DFT results

We ran r2SCAN meta-GGA on an O atom (bonded to 1 Ga and 3 Zn; 2.79 Å from the defect) at interstitial H (charge -1; as H on metal; nearest metals Zn at 1.7 Å, Ga at 1.9 Å, Zn at 2.6 Å, Ga at 2.9 Å and In at 3.0 Å) in amorphous phase of In-Ga-Zn-O with 1:2:1 cation stoichiometry (remark: such values missed their lab check; a learned potential made the glass; usually not the lowest form at this charge; includes a lasting rearrangement of the glass) and found that its ¹⁷O quadrupolar coupling constant C_Q is 1.91 MHz and its electric-field-gradient (EFG) asymmetry η is 0.84.

When an O atom (bonded to 2 Ga and 1 Zn; 3.04 Å from the defect) at an O vacancy (charge +2; the missing O was bonded to 1 In, 1 Ga and 2 Zn; nearest metals Zn at 2.4 Å, In at 2.4 Å, Zn at 2.6 Å, Ga at 2.8 Å and Ga at 3.6 Å) in amorphous In-Ga-Zn oxide (In:Ga:Zn = 1:1:2) is calculated with LAK on r2SCAN geometries (remark: such values missed their lab check; a learned potential made the glass; includes a lasting rearrangement of the glass), the ¹⁷O quadrupolar coupling constant C_Q is 5.14 MHz.

When an O atom (bonded to 3 In at 2.06 to 2.15 Å) in non-crystalline In-Zn oxide of metal composition In:Zn = 2:1 (melt-quench model no. 1, without defects) is calculated with r2SCAN with semicore states (remark: such values missed their lab check; a learned potential made the glass), the ¹⁷O quadrupolar coupling constant C_Q is 4.97 MHz.

When an O atom (bonded to 2 In and 1 Ga; to 2 In, 1 Ga and 1 Zn without the defect; 2.67 Å from the defect) at an O vacancy (charge 0; the missing O was bonded to 2 In and 1 Zn; nearest metals In at 1.6 Å, In at 2.3 Å, Ga at 2.8 Å, Zn at 2.9 Å and Ga at 3.4 Å) in amorphous phase of In-Ga-Zn-O with 3:2:1 cation stoichiometry is calculated with r2SCAN meta-GGA (remark: such values missed their lab check; a learned potential made the glass; the sign means little, as η is near 1), the ¹⁷O quadrupolar coupling constant C_Q is 4.03 MHz and the electric-field-gradient (EFG) asymmetry η is 0.92.

We ran LAK on r2SCAN geometries on an O atom (bonded to 2 In and 1 Ga; 2.70 Å from the defect) at an O vacancy (charge 0; the missing O was bonded to 2 In and 1 Ga; nearest metals Ga at 1.6 Å, In at 1.8 Å, In at 1.9 Å, In at 3.1 Å and Ga at 3.3 Å) in amorphous phase of In-Ga-Zn-O with 4:2:3 cation stoichiometry (remark: such values missed their lab check; a learned potential made the glass) and found that its ¹⁷O quadrupolar coupling constant C_Q is 3.98 MHz.

When an O atom (bonded to 4 Zn; 3.35 Å from the defect) at an O vacancy holding one H (charge +1; as H on metal; the missing O was bonded to 4 Zn; nearest metals Zn at 1.8 Å, Zn at 2.0 Å, Zn at 2.5 Å, Zn at 3.0 Å and Ga at 3.0 Å) in non-crystalline Ga-Zn oxide of metal composition Ga:Zn = 1:2 is calculated with r2SCAN meta-GGA (remark: such values missed their lab check; a learned potential made the glass; the sign means little, as η is near 1), the ¹⁷O quadrupolar coupling constant C_Q is 1.90 MHz and the electric-field-gradient (EFG) asymmetry η is 0.90.

When an O atom (bonded to 3 In and 1 Ga at 1.87 to 2.30 Å) in amorphous phase of In-Ga-Zn-O with 3:1:1 cation stoichiometry (melt-quench model no. 3, without defects) is calculated with r2SCAN meta-GGA (remark: such values missed their lab check; a learned potential made the glass), the ¹⁷O quadrupolar coupling constant C_Q is 2.70 MHz and the electric-field-gradient (EFG) asymmetry η is 0.05.

When an O atom (bonded to 2 In, 1 Ga and 1 Zn; to 1 In, 1 Ga and 1 Zn without the defect; 3.55 Å from the defect) at an O vacancy holding one H (charge +1; as H on metal; the missing O was bonded to 2 In and 2 Zn; nearest metals In at 1.9 Å, In at 2.4 Å, Zn at 2.8 Å, Zn at 2.8 Å and Zn at 3.0 Å) in a-InGaZnO4 (cooling rate 270 K/ps) is calculated with LAK on r2SCAN geometries (remark: such values missed their lab check; a learned potential made the glass), the ¹⁷O quadrupolar coupling constant C_Q is 1.85 MHz.

We ran r2SCAN with semicore states on an O atom (bonded to 1 In, 1 Ga and 2 Zn at 1.82 to 2.33 Å) in amorphous phase of In-Ga-Zn-O with 2:1:2 cation stoichiometry (melt-quench model no. 4, without defects) (remark: such values missed their lab check; a learned potential made the glass) and found that its ¹⁷O quadrupolar coupling constant C_Q is 3.53 MHz.

When an O atom (bonded to 4 In; 3.00 Å from the defect) at interstitial H (charge +1; as a hydroxyl; nearest metals In at 2.6 Å, In at 2.7 Å, In at 2.7 Å, Ga at 2.9 Å and In at 3.0 Å) in amorphous In-Ga-Zn oxide (In:Ga:Zn = 10:1:1) is calculated with r2SCAN meta-GGA (remark: such values missed their lab check; a learned potential made the glass; the sign means little, as η is near 1), the ¹⁷O quadrupolar coupling constant C_Q is -2.71 MHz and the electric-field-gradient (EFG) asymmetry η is 1.

We ran LAK on r2SCAN geometries on an O atom (bonded to 2 Ga and 1 Zn; 3.88 Å from the defect) at interstitial H (charge +1; as a hydroxyl; nearest metals Ga at 2.4 Å, Ga at 2.5 Å, Zn at 2.8 Å, Zn at 2.9 Å and Zn at 3.3 Å) in non-crystalline Ga-Zn oxide of metal composition Ga:Zn = 2:1 (remark: such values missed their lab check; a learned potential made the glass; includes a lasting rearrangement of the glass) and found that its ¹⁷O quadrupolar coupling constant C_Q is 5.02 MHz.

When an O atom (bonded to 1 In and 2 Zn; 2.63 Å from the defect) at an O vacancy holding one H (charge -1; as H on metal; the missing O was bonded to 2 In and 1 Zn; nearest metals In at 1.6 Å, In at 1.8 Å, Zn at 2.3 Å, In at 3.2 Å and In at 3.3 Å) in non-crystalline In-Zn oxide of metal composition In:Zn = 1:1 is calculated with r2SCAN meta-GGA (remark: such values missed their lab check; a learned potential made the glass; the structure isn't a minimum in HSE06; it may ionize in a larger cell; metals trap two of the electrons, and in HSE06 such forms are almost never as stable as charge +1), the ¹⁷O quadrupolar coupling constant C_Q is 3.90 MHz and the electric-field-gradient (EFG) asymmetry η is 0.25.